According to ωB97M-V/SMD//B3LYP-D4, the first intermediate along the pathway for aqueous Si–O cleavage by H3PO4 in SiO2 modeled as the Si(OH)3-OSiH3 cluster (1 further explicit water, etchant at 1 mol/L, associative path; at this point: adduct) has a Si-O Wiberg bond order (bond to the leaving group) of 0.61, a central Si atomic charge (IAO) of 1.88 e and an intrinsic atomic orbital (IAO) charge of the departing oxygen of -1.04 e.
At the ωB97M-V/SMD//B3LYP-D4 level, the third transition state in the aqueous cleavage of the Si-O bond of Si(CF3)(OH)2-OSiH3 (a cluster model of a low-k film or a silane's monolayer) by acid hydrolysis with H3O⁺ (3 further explicit waters, etchant at 1 mol/L, associative path; at this point: Si-O breaks and H transfer) shows a Si-O Wiberg bond order (bond to the leaving group) of 0.18, a central Si atomic charge (IAO) of 1.77 e and an intrinsic atomic orbital (IAO) charge of the departing oxygen of -0.85 e.
At the ωB97M-V/SMD//B3LYP-D4 level, the third transition state in the aqueous cleavage of the Si-O bond of Si(OH)F2-OSi(OH)3 (a cluster model of SiO2) by HF with HCl (3 further explicit waters, etchant at 1 mol/L, its parts already together, associative path; at this point: Si-O breaks) shows a Si-O Wiberg bond order (bond to the leaving group) of 0.25, a central Si atomic charge (IAO) of 2.07 e and an intrinsic atomic orbital (IAO) charge of the departing oxygen of -0.87 e.
At the ωB97M-V/SMD//B3LYP-D4 level, the first intermediate in the aqueous cleavage of the Si-O bond of Si(NH2)2(OH)-OSiH3 (a cluster model of silicon oxynitride) by H3PO4 with H3O⁺ (3 further explicit waters, etchant at 1 mol/L, its parts already together, associative path; at this point: adduct) shows a Si-O Wiberg bond order (bond to the leaving group) of 0.70, a central Si atomic charge (IAO) of 1.83 e and an intrinsic atomic orbital (IAO) charge of the departing oxygen of -1.02 e.
At the ωB97M-V/SMD//B3LYP-D4 level, the third transition state in the aqueous cleavage of the Si-O bond of Si(OH)3-OAs(OH)2 (a cluster model of arsenic-doped oxide) by HF2⁻ with NH4⁺ (3 further explicit waters, etchant at 1 mol/L, its parts already together, associative path; at this point: Si-O breaks) shows a Si-O Wiberg bond order (bond to the leaving group) of 0.23, a central Si atomic charge (IAO) of 1.94 e and an intrinsic atomic orbital (IAO) charge of the departing oxygen of -0.79 e.
According to ωB97M-V/SMD//B3LYP-D4, the fourth transition state in the aqueous cleavage of the Si-O bond of SiF3-OAl(OH)2(H2O) (a cluster model of a silicate of Al) by HF with H3O⁺ (3 further explicit waters, etchant at 1 mol/L, its parts already together, associative path; at this point: 2 H transfers) has a Si-O Wiberg bond order (bond to the leaving group) of 0.45, a central Si atomic charge (IAO) of 1.98 e and an intrinsic atomic orbital (IAO) charge of the departing oxygen of -0.85 e.
According to ωB97M-V/SMD//B3LYP-D4, TS3 (Si(OH)2F-OSiH3 + HF, Si–O cleavage path, SiO2 cluster model, aq.) (1 further explicit water, etchant at 1 mol/L, associative path; at this point: Si-O breaks) has a Si-O Wiberg bond order (bond to the leaving group) of 0.19, a central Si atomic charge (IAO) of 2.02 e and an intrinsic atomic orbital (IAO) charge of the departing oxygen of -0.88 e.
At the ωB97M-V/SMD//B3LYP-D4 level, the first intermediate in the aqueous cleavage of the Si-O bond of Si-OH at a corner of the cube Si8O12, whose other corners bear H (a cluster model of SiO2) by HF2⁻ (3 further explicit waters, etchant at 1 mol/L, associative path; at this point: adduct) shows a Si-O Wiberg bond order (bond to the leaving group) of 0.69, a central Si atomic charge (IAO) of 1.91 e, an intrinsic atomic orbital (IAO) charge of the departing oxygen of -0.87 e and a Si-F WBO (newly formed bond) of 0.46.
According to ωB97M-V/SMD//B3LYP-D4, the second transition state in the aqueous cleavage of the Si-O bond of Si(NH2)3-OSiH3 (a cluster model of silicon oxynitride) by F⁻ with NH4⁺ (3 further explicit waters, etchant at 1 mol/L, its parts already together, associative path; at this point: H transfer) has a Si-O Wiberg bond order (bond to the leaving group) of 0.56, a central Si atomic charge (IAO) of 1.77 e and an intrinsic atomic orbital (IAO) charge of the departing oxygen of -1.02 e.
At the ωB97M-V/SMD//B3LYP-D4 level, the second intermediate in the aqueous cleavage of the Si-O bond of Si(OH)3-OB(OH)2 (a cluster model of borosilicate glass) by HF2⁻ with NH4⁺ (3 further explicit waters, etchant at 1 mol/L, its parts already together, associative path; at this point: adduct) shows a Si-O Wiberg bond order (bond to the leaving group) of 0.32, a central Si atomic charge (IAO) of 1.94 e, an intrinsic atomic orbital (IAO) charge of the departing oxygen of -0.73 e and a Si-F WBO (newly formed bond) of 0.54.
According to ωB97M-V/SMD//B3LYP-D4, the second transition state in the aqueous cleavage of the Si-O bond of Si(OH)3-OH by water (helped by F⁻) (3 further explicit waters, etchant at 1 mol/L, associative path; at this point: 2 H transfers) has a Si-O Wiberg bond order (bond to the leaving group) of 0.49, a central Si atomic charge (IAO) of 1.87 e and an intrinsic atomic orbital (IAO) charge of the departing oxygen of -0.84 e.
At the ωB97M-V/SMD//B3LYP-D4 level, the fourth transition state in the aqueous cleavage of the Si-O bond of Si(CH2CH2CF3)(OH)2-OSiH3 (a cluster model of a low-k film or a silane's monolayer) by HF with H3O⁺ (3 further explicit waters, etchant at 1 mol/L, its parts already together, associative path; at this point: Si-O breaks) shows a Si-O Wiberg bond order (bond to the leaving group) of 0.22, a central Si atomic charge (IAO) of 1.85 e and an intrinsic atomic orbital (IAO) charge of the departing oxygen of -0.86 e.